SnZn2Co2Ge (Amm2, no. 38) | r²SCAN | DOS within ~0.2 eV of E_F: 0.602 states/eV per atom
CrMn2Te6 (C2/m, no. 12) | r2SCAN+rVV10 | DOS within ~0.2 eV of E_F: 0.344 states/eV per atom | spin polarization near the Fermi level: 48.62 % | max. atomic spin moment m_s: 3.524 μB
Ru2LaSi (Cmcm, no. 63), at 16 GPa | r²SCAN | DOS within ~0.2 eV of E_F: 0.550 states/eV per atom
AgPd2Cd (Fm-3m, no. 225) | r²SCAN | DOS within ~0.2 eV of E_F: 0.241 states/eV per atom | Fermi-surface average of v_F: 8.774 10⁵ m/s